Simulation summary

Ba2PbBr3I3 [P-62m] by PET-OMat-S+D3(BJ) (machine-learned potential) -> elastic stiffness coefficient c44 18.61 GPa, max. Γ phonon freq. (computed cell) 130.2 cm⁻¹, Hill-averaged Poisson ratio 0.292, longitudinal acoustic velocity (polycrystalline average) 2.956 km s⁻¹, S-wave velocity of the polycrystalline material 1.603 km s⁻¹, Debye temperature derived from elastic moduli 162.9 K